Compound & Symmetry & Case & Theory & Remark & Result \\
\hline
HgCd₂STe₂ & P3m1, trigonal & I atom occupying a Te lattice site (next to 1 Cd and 3 Hg), substitution level 1/8 & LDA & doubtful: it includes the strain energy of another functional's geometry & substitution energy -0.1 eV \\
C15 YIr₂ & Fd3̄m, cubic & Pd atom occupying an Ir lattice site, substitution level 1/16 & LDA & doubtful: it includes the strain energy of another functional's geometry & substitution energy 0.0 eV \\
Ag₃Pt & Pm3̄m, cubic & - & revPBE & - & energy of formation 0.0 eV/atom \\
MoW3S8 & - & sheet & PBE & - & ionization energy 5.8 eV \\
GeSi₂O₆ & C2, monoclinic & - & rigid-ion Morse (force field) & - & volume 14 Å³/atom \\
ZrSnSe₄ & - & nanosheet & PBE & - & work function 5.8 eV \\
AlVO₄ (100) & I4̄m2, tetragonal & 5.5 Å thin film & LDA & - & ionization energy 7.7 eV \\
cotunnite-type CaH₂ & Pnma, orthorhombic & Sc atom occupying a Ca lattice site, substitution level 1/8 & MACE-MPA-0 (machine-learned potential) & - & substitution energy 0.6 eV \\
Ir₃TeSe₅ & Cm, monoclinic & - & r2SCAN & - & volume 20 Å³/atom \\
TaWS₄ & - & nanosheet & PBE & - & lattice constant a 3.273 Å; lattice constant b 5.679 Å; mean distance to the nearest neighbour 2.436 Å; height between the outermost atoms 3.136 Å; mean distance from Ta to its 6 nearest neighbours 2.465 Å \\
NbAsP & C2/m, monoclinic & neutral Nb-on-P antisite, 36-site supercell, all Δμ = 0 relative to the elemental phases & r2SCAN & doubtful: it includes the strain energy of another functional's geometry & defect formation energy 2.1 eV \\
SiO2 & - & (110) film, about 12 Å thick & PBE+D3(BJ) & - & electron affinity 4.4 eV \\
BiSb₃Te₆ & Cm, monoclinic & Cd atom occupying a Sb lattice site (site 3 of 3), substitution level 1/9 & PBE+D3(BJ) & - & lattice constant a 7.412 Å; lattice constant b 4.287 Å; lattice constant c 20.08 Å; mean distance from the doped site to its 6 nearest neighbours 3.049 Å; change in volume per atom -1.277 % \\
CoAgIr (100) & Imm2, orthorhombic & 6.7 Å thin film & PBEsol & - & surface energy 2.3 J/m2 \\
Ti2NbN3 & P-3m1 & (10-10) surface, 5.2 Å film & LDA & doubtful: it includes the strain energy of another functional's geometry & surface energy 3.2 J/m2 \\
Ta₆CN₂ & P312, trigonal & neutral N vacancy (site 1 of 2), 27-site supercell, all Δμ = 0 relative to the elemental phases & PET-OMat-S (machine-learned potential) & - & defect formation energy 3.6 eV \\